{"formula": "Ge at the Σ5 (001) twist grain boundary in fcc Ir", "case": "substituting on the most compressed Ir site, one solute atom per 0.74 nm²", "xc": "r2SCAN", "remark": "this method missed its lab check", "impurity segregation energy with respect to the substitutional position in bulk Ir (negative = attractive) [eV]": -0.04}
{"formula": "niobium at the coincidence-lattice interface of iridium (111) with the titanium-terminated (111) face of TiN", "case": "one solute atom per 1.02 nm², matched at 16:13 surface cells, rotated by 13.9°, TiN strained by 0.8% and 0.8%", "xc": "PBEsol", "remark": "not checked against measurements; an idealized interface, with no sites tried inside the TiN", "solute binding energy at the most stable site relative to a substitutional site in bulk Ir, negative if bound [eV]": 0.12}